Computed values

With DFT (r2SCAN), we obtain for Ag_Ti in tetragonal titanium trialuminide (space group I4/mmm, No. 139) (remark: not checked against measurements) an Ag impurity formation energy, referenced to bulk Ag and bulk Ti of 2.27 eV.
With r²SCAN on r²SCAN+rVV10 geometries, we obtain for one HF molecule in hydrogenated amorphous silicon (a-Si:H) containing 10% hydrogen (H₁₂Si₁₀₈ supercell) (lowest-energy interstitial site of one cell, centre 2.89 Å from the nearest pristine host atom, shortest contact with the host H···Si 2.28 Å) (remark: not checked against measurements; a learned potential made the glass; for the intact gas, which may also react with the glass) a ΔE_sol (free gas → dissolved state, negative if exothermic) of -0.08 eV.
Calculations on one He atom in amorphous-phase GeS₂ (lowest-energy interstitial site of one cell, centre 3.29 Å from the nearest pristine host atom, shortest contact with the host He···S 3.29 Å) with rev-vdW-DF2 on r²SCAN+rVV10 geometries (remark: not checked against measurements; a learned potential made the glass) yield a ΔE_sol (free gas → dissolved state, negative if exothermic) of -0.04 eV.
With DFT (r2SCAN), we obtain for N trapped at a vacancy of Au in cubic purple plague (space group Fm-3m, No. 225) (N coordination: 4 Al, incl. E_f(V_Au) vs. elemental Au, N source: N₂ gas) (remark: not checked against measurements) a heat of solution without zero-point correction of 1.98 eV and a heat of solution with zero-point correction of 1.98 eV.
Calculations on Ag_Al in cubic nickel monoaluminide (space group Pm-3m, No. 221) (rich limits from the elemental reference phases or the onset of spontaneous vacancy formation, neglecting secondary compound phases) with optB86b-vdW on r²SCAN geometries (remark: not checked against measurements) yield a solution energy of Ag under Ni-rich conditions, relative to bulk Ag of 0.38 eV and a solution energy of Ag under Al-rich conditions, relative to bulk Ag of 1.45 eV.
With RPBE on r²SCAN geometries, we obtain for Pt_N in tetragonal AlTiN₂ (space group I4₁/amd, No. 141) (alloy with ordered site occupancies) (remark: not checked against measurements) a dissolution energy of Pt with bulk Pt and N₂ as reference states of 7.18 eV.
Calculations on one NO molecule in amorphous carbon-doped silicon oxide (SiCOH) with a methyl/Si molar ratio of two thirds (represented by Si₂₇C₁₈O₄₅H₅₄) (lowest-energy interstitial site of one cell, centre 2.52 Å from the nearest pristine host atom, shortest contact with the host N···O 2.68 Å) with PBE0-D3(BJ) on r²SCAN+rVV10 geometries (remark: not checked against measurements; the glass is a bond-switching model; the search can miss sites where the gas takes an electron or reacts; a structure isn't fully relaxed) yield a ΔE_sol (free gas → dissolved state, negative if exothermic) of -0.20 eV.
Calculations on one Kr atom in amorphous-phase Al₂O₃ (lowest-energy interstitial site of one cell, centre 0.66 Å from the nearest pristine host atom, shortest contact with the host Kr···O 2.94 Å) with r²SCAN on r²SCAN+rVV10 geometries (remark: not checked against measurements; a learned potential made the glass; bonds of the glass change) yield a ΔE_sol (free gas → dissolved state, negative if exothermic) of 2.75 eV.
With PBEsol on rescaled r²SCAN geometries, we obtain for Hᵢ in cubic platinum (space group Fm-3m, No. 225) (H at its most stable position, relative to H₂ gas) (remark: run without spin, though r2SCAN would give the crystal moments) a heat of solution without zero-point correction of 0.46 eV and a dissolution energy with r2SCAN zero-point correction of 0.48 eV.
Calculations on an extra Sb atom in amorphous SiO2 (charge +1, Fermi level at mid-gap, mean over cells' lowest sites) with DD-PBE0 on r²SCAN geometries (remark: not checked against measurements; a learned potential made the glass) yield an E_sol vs. isolated Sb atom of 0.16 eV.
With RPBE on r²SCAN geometries, we obtain for Mo_Si in tetragonal tungsten disilicide (space group I4/mmm, No. 139) (rich limits from the elemental reference phases or the onset of spontaneous vacancy formation, neglecting secondary compound phases) (remark: not checked against measurements; may not be converged with the cell's size) a solution energy of Mo under W-rich conditions, relative to bulk Mo of 2.96 eV and a solution energy of Mo under Si-rich conditions, relative to bulk Mo of 3.41 eV.
With HSE06 on r²SCAN geometries, we obtain for an extra Mg atom in silicon-rich hydrogenated amorphous silicon nitride (SiN:H) with 13% H (charge 0, mean over cells' lowest sites) (remark: not checked against measurements; the glass is a bond-switching model) an E_sol vs. isolated Mg atom of -1.50 eV.